Computed values

cubic Fe3Ni20B6 (space group Fm-3m, no. 225) by DFT-LDA => electronic density of states near the Fermi level (within about 0.4 eV) 0.777 states/eV per atom, spin polarization near the Fermi level -24.33 %, maximum spin magnetic moment on a single atom 2.988 μB
tetragonal V4Cr3Ga (space group P4/mmm, no. 123) by HISS => electronic density of states near the Fermi level (within about 0.4 eV) 0.507 states/eV per atom
orthorhombic La2Zn3Ge (space group Pmm2, no. 25), substitutional Hg impurity at the Zn site (Hg_Zn) (next to 2 Ge and 1 Zn), 1-in-12 replacement by HSE => electronic density of states near the Fermi level (within about 0.4 eV) 0.617 states/eV per atom
cubic MgPtCuIn (space group F-43m, no. 216) by r²SCAN => electronic density of states near the Fermi level (within about 0.4 eV) 0.298 states/eV per atom